First-principles data

[r²SCAN] La3Co2(CN)2N in I4/mmm: mean Bader charge on lanthanum atoms = 1.69 e, mean Bader charge on cobalt atoms = 0.28 e, mean Bader charge on carbon atoms = -0.35 e, mean Bader charge on nitrogen atoms = -1.65 e
[r²SCAN] AgGeNbO5 in C2/c: mean Bader charge on silver atoms = 0.74 e, mean Bader charge on germanium atoms = 2.50 e, mean Bader charge on niobium atoms = 2.96 e, mean Bader charge on oxygen atoms = -1.24 e
[r²SCAN] Co3Al2Si3 in P-1: mean Bader charge on cobalt atoms = -1.33 e, mean Bader charge on aluminum atoms = 1.99 e, mean Bader charge on silicon atoms = 0.01 e
[r2SCAN+rVV10] TlAgCa2Cl6 in R3: mean Bader charge on thallium atoms = 0.75 e, mean Bader charge on silver atoms = 0.64 e, mean Bader charge on calcium atoms = 1.60 e, mean Bader charge on chlorine atoms = -0.76 e
[r²SCAN] VPt6Sn in P4/mmm: mean Bader charge on vanadium atoms = 1.45 e, mean Bader charge on platinum atoms = -0.44 e, mean Bader charge on tin atoms = 1.19 e
[r2SCAN+rVV10] KAuI3 in P21/c: mean Bader charge on potassium atoms = 0.85 e, mean Bader charge on gold atoms = 0.07 e, mean Bader charge on iodine atoms = -0.30 e
[r²SCAN] RbSbB2O6 in Cc: mean Bader charge on rubidium atoms = 0.89 e, mean Bader charge on antimony atoms = 3.20 e, mean Bader charge on boron atoms = 2.42 e, mean Bader charge on oxygen atoms = -1.49 e
[r²SCAN] TlInAs2O7 in P-1: mean Bader charge on thallium atoms = 0.85 e, mean Bader charge on indium atoms = 2.10 e, mean Bader charge on arsenic atoms = 2.83 e, mean Bader charge on oxygen atoms = -1.23 e
[r²SCAN] CuSn in Cmcm: mean Bader charge on copper atoms = -0.25 e, mean Bader charge on tin atoms = 0.25 e
[r²SCAN] Lu4Zr3O12 in P-1: mean Bader charge on lutetium atoms = 2.21 e, mean Bader charge on zirconium atoms = 2.67 e, mean Bader charge on oxygen atoms = -1.40 e
[r²SCAN] CaPt4As6 in C2/c: mean Bader charge on calcium atoms = 1.50 e, mean Bader charge on platinum atoms = -0.54 e, mean Bader charge on arsenic atoms = 0.11 e
[r2SCAN+U] Na3NpO4 in Fmmm: mean Bader charge on sodium atoms = 0.87 e, mean Bader charge on neptunium atoms = 2.59 e, mean Bader charge on oxygen atoms = -1.30 e
[r2SCAN+rVV10] Ce6SbS12 in R-3: mean Bader charge on cerium atoms = 1.95 e, mean Bader charge on antimony atoms = 1.58 e, mean Bader charge on sulfur atoms = -1.11 e
[r²SCAN] Nb3RuB7 in Cmcm: mean Bader charge on niobium atoms = 1.43 e, mean Bader charge on ruthenium atoms = -0.07 e, mean Bader charge on boron atoms = -0.60 e
[r2SCAN+rVV10] SrMgCl4 in I41/a: mean Bader charge on strontium atoms = 1.65 e, mean Bader charge on magnesium atoms = 1.73 e, mean Bader charge on chlorine atoms = -0.85 e
[r²SCAN] V3Ni12Al in P-6m2: mean Bader charge on vanadium atoms = 1.17 e, mean Bader charge on nickel atoms = -0.46 e, mean Bader charge on aluminum atoms = 2.06 e